Calculated properties

According to PBEsol on HSE06 geometries, Co on Si's site in diamond cubic Si (Fd-3m) (charge -1, spin 1, about Cs symmetry, nucleus: Co with 4 Si at 2.31 to 2.33 Å, part of the defect and with the most spin) (remark: transition-metal guests' couplings missed their lab check; the orbital term is left out, and may be large) has an isotropic ⁵⁹Co hyperfine coupling a of -24.3 MHz and an axial ⁵⁹Co hyperfine coupling b (A∥ = a + 2b) of -23.3 MHz. At the PBEsol on HSE06 geometries level, Co on Hf's site in monoclinic HfO2 (P21/c) (charge +2, spin 3/2, about C1 symmetry, nucleus: Co with 6 O at 1.84 to 1.97 Å, part of the defect and with the most spin) (remark: transition-metal guests' couplings missed their lab check; a lower, rearranged state exists; the ground state is unsure; another electronic state than HSE06's; the orbital term is left out, and may be large) shows an isotropic ⁵⁹Co hyperfine coupling a of -63.2 MHz and an axial ⁵⁹Co hyperfine coupling b (A∥ = a + 2b) of 25.5 MHz.